First-principles data

## reduced-density amorphous InGaZnO4 (ρ = 5.53 g cm⁻³), In atom (bonded to 5 O; 3.26 Å from the defect) at interstitial H (charge -1; as a hydroxyl; nearest metals Zn at 2.4 Å, Zn at 2.5 Å, Zn at 2.6 Å, In at 3.3 Å and Ga at 3.4 Å)
HSE06 on r2SCAN geometries results
remark: such values missed their lab check, which had only other elements; a learned potential made the glass; it may ionize in a larger cell; metals trap two of the electrons, and in HSE06 such forms are almost never as stable as charge +1; includes a lasting rearrangement of the glass
¹¹⁵In NMR quadrupolar coupling parameter C_Q: -282 MHz